First-principles data

We ran DFT (PBEsol) on Zr substitution for Hf at the (-111) twin boundary in m-HfO2 (charge state 0, one solute atom per 1.32 nm²) (remark: not checked against measurements) and found that its Rice-Wang ΔW_sep per solute, no solute migration to a better surface site after cleavage (< 0 embrittling) is 0.03 eV.